DFT results

ZnTiZr in I4mm was studied in r2SCAN+SOC, where its calculated band gap equals 0.00 eV.

Within PBEsol, Al2In3P4Sb in R3m (+3% biaxial strain in the (0001) plane) is found to have a calculated band gap of 0.00 eV.

Within r2SCAN+SOC, Al6ZnY2 in C2/m is found to have a calculated band gap of 0.00 eV.

Within HSE06, Rb2ZrCl2I4 in C2/m is found to have a calculated band gap of 2.93 eV.